Simulation summary

r²SCAN gives CuAg₃Cd₂Ge₂S₂Te₆ (space group P1, no. 1) an energy of mixing from Cu2CdGeSTe3 and Ag2CdGeSTe3 in the Cm structure of 3.220 meV/atom.